Q: What does PBEsol on HSE06 geometries give for a chromium atom occupying an aluminum lattice site (Cr_Al) in wurtzite AlN [No. 186] (charge +2, spin 1/2, about Cs symmetry, nucleus: N with 1 Cr at 1.81 Å and 3 Al at 1.97 to 1.98 Å, 1.81 Å from the atom with the most spin)?
A: The ¹⁴N isotropic hyperfine coupling constant is -3.26 MHz, the ¹⁴N anisotropic hyperfine constant b (A∥ = a + 2b) is 2.43 MHz, the CQ(¹⁴N) is -0.81 MHz and the Voronoi atomic spin population ρ is 0.011 electrons.